## gas-phase dissociation PCl2(OEt) → PCl2 + OEt
ωB97M-V//ωB97X-D3(BJ) results
remark: not checked against measurements; a structure keeps a stray imaginary mode
bond dissociation energy at 0 K: 3.74 eV

## the gas-phase dissociation SiH3(NH2) → SiH3 + NH2
PBE0-D3(BJ)//ωB97X-D3(BJ) results
remark: not checked against measurements
bond dissociation energy at 0 K: 4.17 eV

## gas-phase dissociation GaMe2(NHMe) → GaMe(NHMe) + CH3
CCSD(T)//ωB97X-D3(BJ) results
remark: not checked against measurements
bond dissociation energy at 0 K: 3.31 eV

## BF(NH2)2 → BF(NH2) + NH2 (gas phase)
r2SCAN-D4//ωB97X-D3(BJ) results
remark: not checked against measurements
bond dissociation energy at 0 K: 5.25 eV

## gas-phase dissociation Mo(NtBu)2Me2 → Mo(NtBu)Me2 + NtBu
r2SCAN-D4//ωB97X-D3(BJ) results
remark: not checked against measurements; the double hybrid and the other functionals disagree
bond dissociation energy at 0 K: 5.08 eV

## unimolecular decomposition of WO2F2(g) to WOF2(g) and O(g)
B2GP-PLYP-D3(BJ)//ωB97X-D3(BJ) results
remark: not checked against measurements
bond dissociation energy at 0 K: 7.22 eV

## the gas-phase dissociation AlH3(NMe3) → AlH2(NMe3) + H
r2SCAN-D4//ωB97X-D3(BJ) results
remark: not checked against measurements
bond dissociation energy at 0 K: 3.58 eV

## GeH2(GeH3) → GeH2 + GeH3 (gas phase)
ωB97M-V//ωB97X-D3(BJ) results
remark: not checked against measurements
bond dissociation energy at 0 K: 1.80 eV

## the gas-phase dissociation Co(CO)2 → Co(CO) + CO
CCSD(T)//ωB97X-D3(BJ) results
remark: not checked against measurements
bond dissociation energy at 0 K: 1.94 eV

## gas-phase dissociation SiHMeCl2 → SiHCl2 + CH3
ωB97M-V//ωB97X-D3(BJ) results
remark: not checked against measurements
bond dissociation energy at 0 K: 4.02 eV

## unimolecular decomposition of NbOBr3(g) to NbBr3(g) and O(g)
ωB97M-V//ωB97X-D3(BJ) results
remark: not checked against measurements; unsure, as CCSD(T) disagrees
bond dissociation energy at 0 K: 7.27 eV

## unimolecular decomposition of OsOCl4(g) to OsOCl3(g) and Cl(g)
ωB97M-V//ωB97X-D3(BJ) results
remark: not checked against measurements
bond dissociation energy at 0 K: 2.23 eV

## the gas-phase dissociation Se(OH)(OEt) → Se(OH) + OEt
B2GP-PLYP-D3(BJ)//ωB97X-D3(BJ) results
remark: not checked against measurements; a structure keeps a stray imaginary mode
bond dissociation energy at 0 K: 2.42 eV

## gas-phase dissociation YCl3(NHMe2) → YCl2(NHMe2) + Cl
ωB97M-V//ωB97X-D3(BJ) results
remark: not checked against measurements
bond dissociation energy at 0 K: 5.80 eV

## the gas-phase dissociation WF4(NH2) → WF3(NH2) + F
PBE0-D3(BJ)//ωB97X-D3(BJ) results
remark: not checked against measurements
bond dissociation energy at 0 K: 5.36 eV

## gas-phase dissociation WCl5(NHMe2) → WCl5 + HNMe2
r2SCAN-D4//ωB97X-D3(BJ) results
remark: not checked against measurements
bond dissociation energy at 0 K: 1.29 eV

## gas-phase dissociation Sn(NMe2)4 → Sn(NMe2)3 + NMe2
B2GP-PLYP-D3(BJ)//ωB97X-D3(BJ) results
remark: not checked against measurements
bond dissociation energy at 0 K: 2.40 eV

## dissociation of gaseous Cu(OAc) into Cu and OAc
r2SCAN-D4//ωB97X-D3(BJ) results
remark: not checked against measurements
bond dissociation energy at 0 K: 3.14 eV

## gas-phase dissociation TiCl3(OiPr) → TiCl2(OiPr) + Cl
B2GP-PLYP-D3(BJ)//ωB97X-D3(BJ) results
remark: not checked against measurements
bond dissociation energy at 0 K: 4.17 eV

## unimolecular decomposition of HfH2Cl2(g) to HfH2Cl(g) and Cl(g)
ωB97M-V//ωB97X-D3(BJ) results
remark: not checked against measurements
bond dissociation energy at 0 K: 5.53 eV

## unimolecular decomposition of PH(CF3)(g) to P(CF3)(g) and H(g)
ωB97M-V//ωB97X-D3(BJ) results
remark: not checked against measurements
bond dissociation energy at 0 K: 3.32 eV

## unimolecular decomposition of TaOI2(g) to TaI2(g) and O(g)
ωB97M-V//ωB97X-D3(BJ) results
remark: not checked against measurements; a ground state's spin is unsure
bond dissociation energy at 0 K: 8.10 eV

## the gas-phase dissociation GeH3(CF3) → GeH2(CF3) + H
CCSD(T)//ωB97X-D3(BJ) results
remark: not checked against measurements
bond dissociation energy at 0 K: 3.66 eV

## gas-phase dissociation GeCl2(SMe2) → GeCl(SMe2) + Cl
ωB97M-V//ωB97X-D3(BJ) results
remark: not checked against measurements
bond dissociation energy at 0 K: 4.05 eV

## unimolecular decomposition of MoOBr(g) to MoBr(g) and O(g)
r2SCAN-D4//ωB97X-D3(BJ) results
remark: not checked against measurements
bond dissociation energy at 0 K: 6.24 eV

## unimolecular decomposition of InOBr(g) to InBr(g) and O(g)
r2SCAN-D4//ωB97X-D3(BJ) results
remark: not checked against measurements
bond dissociation energy at 0 K: 2.42 eV

## gas-phase dissociation SiCl2(PMe3) → SiCl(PMe3) + Cl
PBE0-D3(BJ)//ωB97X-D3(BJ) results
remark: not checked against measurements
bond dissociation energy at 0 K: 4.17 eV

## gas-phase dissociation In(SiMe3)Cl2 → In(SiMe3)Cl + Cl
r2SCAN-D4//ωB97X-D3(BJ) results
remark: not checked against measurements
bond dissociation energy at 0 K: 3.91 eV

## the gas-phase dissociation Ir(acac)(chd) → Ir(acac) + chd, acac: acetylacetonato, chd: 1,3-cyclohexadiene
PBE0-D3(BJ)//ωB97X-D3(BJ) results
remark: not checked against measurements
bond dissociation energy at 0 K: 4.36 eV

## the gas-phase dissociation NbOF3 → NbOF2 + F
CCSD(T)//ωB97X-D3(BJ) results
remark: not checked against measurements; some of this molecule's thresholds have a large triples correction
bond dissociation energy at 0 K: 6.22 eV

## gas-phase dissociation SiMeBr2 → SiMeBr + Br
CCSD(T)//ωB97X-D3(BJ) results
remark: not checked against measurements
bond dissociation energy at 0 K: 2.58 eV

## the gas-phase dissociation OH → O + H
r2SCAN-D4//ωB97X-D3(BJ) results
remark: not checked against measurements
bond dissociation energy at 0 K: 4.43 eV